Simulation summary

## Pd3CoGeSi3 (Pm, no. 6)
r2SCAN results
average nearest-neighbor distance at the 10-coordinate Pd site: 2.659 Å